[rev-vdW-DF2//r²SCAN+rVV10] amorphous SiO2 with 4.1 OH per nm², reaction O-H* + AlMe2(OiPr) → O-AlMe(OiPr)* + CH4 (AlMe2(OiPr) = isopropoxodimethylaluminium) at a full inhibitor layer of acetic acid (bound by AcOH + OH* → C2H3O2* + H2O; 3.4 per nm²), 1.45 nm² cell (remark: not checked against measurements; an unconfirmed saddle; one patch of a glass that a learned potential made; the slab has a lower form): ΔE‡ relative to the separated reactants = -0.14 eV, ETS − EIS, with the adsorbed state as initial state (IS) = 1.12 eV, increase in TS energy caused by the inhibitor, relative to the uninhibited surface, each at its best site = 0.88 eV